First-principles data

Within r²SCAN+rVV10, the band of the Mo-Cl stretch of Cl bonded to Mo and Ru (one mode per cell) at the reacting site after the step MoO2Cl2 → MoO2Cl* + Cl* on Ru(0001) covered by a quarter monolayer of hcp-hollow O in a (2×2) structure (slab model with a cell area of 1.0 nm²) (remark: such values missed their lab check in r2SCAN+rVV10; the product may have lower forms) is found to have a harmonic wavenumber of 319 cm-1.
The band of the twist of SiH2 bonded to three Ir (one mode per cell) at the reacting site before the step SiH3* → SiH2* + H* (earlier: SiH4 dissociates at its bond to H) on bare Ir(111) surface (slab model with a cell area of 1.0 nm²) was studied in rev-vdW-DF2 (remark: such values missed their lab check in r2SCAN+rVV10; one H had left the Si atom beforehand, which the equation doesn't show), where its harmonic wavenumber equals 469 cm-1.
Within GGA-PBEsol, the band of the bend of OH bonded to two Hf (the highest in wavenumber of 7 such; one mode per cell) at the reacting site after the step O-HfCl3* + H2O → O-HfCl2(OH)* + HCl (earlier: HfCl4 binds at O-H and loses Cl as HCl) on amorphous HfO2 surface with 6.7 OH groups per nm² (slab model with a cell area of 1.2 nm²) (remark: such values missed their lab check in r2SCAN+rVV10; one small patch, and a learned potential made the glass; the product may have lower forms) is found to have a harmonic wavenumber of 1281 cm-1.
Within r2SCAN meta-GGA, a complex of a Ti-for-Si substitution and Si on the C site in 4H-carborundum (4H polytype, charge +3, Cs symmetry, local vibrational mode: the 3rd highest of 6, mostly of atoms other than the defect's Si, in a phonon gap) (remark: its lab check passed, but had no case like this; the ground state's spin is unsure) is found to have a harmonic wavenumber of 684 cm-1.
A gain peak (mostly the O-H stretch of weakly hydrogen-bonded OH bonded to Si) in the infrared difference spectrum (after less before, reacting groups only, field normal to the surface, 20 cm-1 line width) of the step O-SiMe3* + AlMe2(OiPr) → O-AlMe(OiPr)* + SiMe4 (earlier: SiMe3(NMe2) binds at O-H and loses NMe2 as HNMe2) on α-cristobalite SiO2(101) with 4.9 single silanols per nm² (1.6 nm² cell) was studied in r²SCAN+rVV10 (remark: such values missed their lab check in r2SCAN+rVV10; the product may have lower forms), where its harmonic wavenumber equals 3648 cm-1.
Within r²SCAN+rVV10, the band of the rock of CH3 bonded to Si (the highest in wavenumber of 3 such; 2 modes per cell) at the reacting site before the step O-H* + O-SiMe2(NMe2)* → (O)2SiMe2* + HNMe2 (earlier: SiMe2(NMe2)2 binds at O-H and loses NMe2 as HNMe2) on amorphous InGaZnO4 surface with 6.9 OH groups per nm² (slab model with a cell area of 1.2 nm²) (remark: such values missed their lab check in r2SCAN+rVV10; one small patch, and a learned potential made the glass) is found to have a harmonic wavenumber (intensity-weighted mean) of 844 cm-1 and a harmonic wavenumber with D in place of H of 704 cm-1.
The band of the C-C stretch of CH bonded to two C and Hf (mixed with the bend of CH bonded to two C and Hf; C-C stretch of CH3 bonded to C; the 4th highest in wavenumber of 4 such; one mode per cell) at the reacting site after the step O-H* + Hf(MeCp)2Me(OMe) → O-Hf(MeCp)2(OMe)* + CH4 on hydroxylated (0001) surface of α-Al2O3 at a bridging OH coverage of 15.3 nm⁻² (slab model with a cell area of 1.4 nm²) was studied in rev-vdW-DF2 (remark: such values missed their lab check in r2SCAN+rVV10; the product may have lower forms), where its harmonic wavenumber equals 1247 cm-1.
Within r2SCAN meta-GGA, a complex of Be in an interstitial position and a Zn-for-Ga substitution in wurtzite gallium(III) nitride (space group P6_3mc, hexagonal) (charge +1, Cs symmetry, local vibrational mode: the highest of 7) is found to have a harmonic wavenumber of 889 cm-1.
Within GGA-PBEsol, the band of the rock of NH2 bonded to Si (mixed with the Si-N stretch of NH2 bonded to Si; the higher in wavenumber of 2 such; 4 modes per cell) at the reacting site after the step N-MoF5* + NH3 → N-MoF4(NH2)* + HF (earlier: MoF6 binds at N-H and loses F as HF; one surface proton had also moved) on β-Si3N4(0001) functionalized with NH2 at 6.0/nm² and NH at 6.0/nm² (slab model with a cell area of 1.5 nm²) (remark: such values missed their lab check in r2SCAN+rVV10; the product may have lower forms; less sure, as it couples to atoms that were held) is found to have a harmonic wavenumber (intensity-weighted mean) of 882 cm-1.
Within rev-vdW-DF2, the band of the Ir-Si stretch of Si bonded to Ir and three Si (mixed with the motion of the slab's own bonds; one mode per cell) at the reacting site after the step Si-H* + Ir(acac)3 → Si-Ir(acac)2* + Hacac on Si(100)-(2×1), with one H on each dimer atom (1.2 nm² cell) (remark: the product may have lower forms; less sure, as it couples to atoms that were held) is found to have a harmonic wavenumber of 401 cm-1.
Within GGA-PBEsol, a complex of a substitutional N impurity and a substitutional N impurity in diamond-cubic germanium (at the measured lattice, charge 0, D3d symmetry, local vibrational mode: the 2nd highest of 3, shared by the defect's N and N, 2-fold degenerate) (remark: the cell may be too small) is found to have a harmonic wavenumber (64-site cell, one k-point) of 573 cm-1.
The band of the umbrella of CH3 bonded to three Mo (mixed with the antisymmetric deformation of CH3 bonded to three Mo; one mode per cell) at the reacting site after the step OMe* → O* + CH3* (earlier: OMe is adsorbed alone) on bare Mo(110) (1.1 nm² cell) was studied in r²SCAN+rVV10 (remark: such values missed their lab check in r2SCAN+rVV10; the product may have lower forms), where its harmonic wavenumber equals 1294 cm-1 and its harmonic wavenumber with D in place of H equals 966 cm-1.